r2SCAN+rVV10 run on Hf-Nb-Pd compound Hf2NbPd9 (P4/mmm, #123) finished: DOS within ~0.4 eV of E_F = 0.713 states/eV per atom